Calculated properties

DFT (PBEsol) run on Si5C3 (Cm), (010)-oriented surface, 4.8 Å thick layer finished: electron work function = 4.73 eV
AM05 run on FeGa3 (P42/mnm), (001)-oriented surface, 13.1 Å thick layer (remark: doubtful) finished: calculated band-gap energy = 0.00 eV
DFT (PBE) run on FeSi-type OsSi (P213), neutral Os-on-Si antisite, 32-atom cell finished: calculated highest occupied to lowest unoccupied eigenvalue gap = 0.000 eV
PBE0@PBE run on antifluorite Li2Se, (111)-oriented surface, 13.7 Å thick layer finished: calculated band-gap energy = 4.73 eV